DFT results

InBAs2 in R3m; r2SCAN meta-GGA; density: 5.502 g/cm^3; mean nearest-neighbour distance: 2.231 Å; a: 3.838 Å; c lattice constant: 19.55 Å; mean bond length between the In site and its 4 nearest neighbours: 2.551 Å